First-principles data

According to r2SCAN meta-GGA, ScNiSn (P6_3/mmc) has a ρ_calc of 6.77 g cm⁻³, an E_hull (compound itself excluded from the hull) of 51 meV/atom, a cohesive energy per atom of 4.58 eV/atom and a N(EF) of 0.62 per eV per atom.
According to DFT (PBE), Hf2ZnGa5 (P4/mmm) has a ρ_calc of 9.40 g cm⁻³, an E_hull (compound itself excluded from the hull) of 15 meV/atom, a cohesive energy per atom of 3.74 eV/atom and a N(EF) of 0.30 per eV per atom.
According to r2SCAN meta-GGA, Tl3CrTe3 (P6_3/m) has a ρ_calc of 7.10 g cm⁻³ and a cohesive energy per atom of 2.70 eV/atom.
According to r2SCAN+U, Fe2Rh2O5F3 (Amm2) has a ρ_calc of 5.77 g cm⁻³ and a N(EF) of 0.309 per eV per atom.